First-principles data

* Ni4Au2Sn7 (space group C2/m): optPBE-vdW (remark: doubtful: it includes the strain energy of another functional's geometry) E_form -0.2 eV atom⁻¹